O on C's site with added H near the interface of nitrided SiO2 on the polar faces of 4H-SiC, 0.9 Å into the 4H-SiC from interface 1, the Si face, (0001), of 4H-SiC against nitrided SiO2 by HSE06 (remark: one site in one model; not checked against measurements) -> E$_{bind}$ of H (isolated-atom reference, positive = stable against loss of the atom), same charge +2 with and without the atom 1.46 eV, E$_{bind}$ of H (isolated-atom reference, positive = stable against loss of the atom), same charge +1 with and without the atom 2.78 eV, E$_{bind}$ of H (isolated-atom reference, positive = stable against loss of the atom), same charge 0 with and without the atom 2.04 eV, binding energy with respect to free atomic hydrogen (positive when bound) for E$_F$ at the valence band edge of 4H-SiC 2.37 eV, binding energy relative to an isolated H atom with the Fermi level at midgap of 4H-SiC (positive = bound) 2.50 eV, H removal energy referenced to the free atom at E$_F$ = E$_v$ + E$_g$ of 4H-SiC (positive if bound) 2.43 eV